First-principles data

(0001)-oriented wurtzite AlN between short-circuited tantalum-terminated TaC(111) electrodes, 8 cation planes thick, rock-salt TaC strained to fit the film, abrupt single-domain model, at the interface that the polarization points toward by r2SCAN+rVV10 (remark: not checked against measurements) -> areal density of contacts from the film's Al to the electrode's Ta 36.0 per nm², shortest length of contacts from the film's Al to the electrode's Ta 2.97 Å, mean length of contacts from the film's Al to the electrode's Ta 2.98 Å